DFT results

Sr3ZnSi2O8 [C2/c] by r²SCAN -> ΔE_f -3.03 eV/atom
VCu5AgBe3 [P4mm] by r²SCAN -> mean atomic volume 11.2 Å³ per atom
NaNbTe2 [P6_3/mmc] by r²SCAN -> mean atomic volume 25.5 Å³ per atom
LiSiB6 [Cmce] by r2SCAN+rVV10 -> ΔE_f -0.22 eV/atom
Ca2HfSnN4 [C2/m], (31-1) slab by r2SCAN+rVV10 -> surface energy 1.24 J m⁻²
InAlS2 [I4/mcm] by r2SCAN+rVV10 -> ΔE_f -1.01 eV/atom
ScGeSbTe4 [Pnma], temperature: 900, bands: hse06, carriers: holes, doping: 19 by strained cells' stresses (r2SCAN) -> longitudinal elastic constant supplied to AMSET 35 GPa
Cr2O3 [Pbca], double counting: following, bands: r2scan, kelvin: 600, wavelength: 633 by r2SCAN+DMFT at 600 K with no U on the anions, paramagnetic, at long wavelengths -> n(ω→0) from DMFT 2.53 [observed: Cr2O3 (eskolaite, R-3c): refractive index 2.5 (approximate value)]